{"compound": "AgCu₉(100)", "space_group": "No. 12", "system": "4.0 Å thick", "method": "HSE", "remark": "doubtful", "electronic DOS in a window of about ±0.2 eV centered on the Fermi energy [states/eV per atom]": 0.314}